Calculated properties

Crystal; Symmetry; Functional; Density [g/cc]; Density of states at the Fermi level [per eV per atom]
LuMn26Co27; Pm-3m; DFT-PBEsol; 8.71; 0.87